Fe₃Cr₃GeAs₂ (space group P6̄2m), (101̄0)-oriented surface, 20.4 Å film | PBEsol | density of states N(E) averaged over approximately EF ± 0.2 eV 0.890 states/eV per atom | DOS spin polarization near EF 23.92 % | highest spin magnetic moment among all atomic sites 2.737 μB
Mo₅WTa₄ (space group P4/mmm) | MACE-MPA-0 (machine-learned potential) | B0 290 GPa
Sn₃CuRh₄La₂ (space group P4̄m2), Sn_Rh× center (site 3 of 3), 30-atom cell, from the pure elements | r2SCAN+SOC (remark: doubtful: it includes the strain energy of another functional's geometry) | formation energy E_f 0.75 eV
Al₅Rh₄Ti (space group P4/mmm), (110)-oriented surface, 8.3 Å film | HISS | E_vac − EF 4.57 eV